Computed values

We ran vdW-DF2 on Ni(100) with adsorbed CF$_2$ and no other surface species or termination layer (coverage 1.04 per nm², intact) (remark: at best metastable, as a reacted form is lower in r2SCAN+rVV10) and found that its shortest C-Ni bond length between adsorbate and surface is 1.94 angstrom.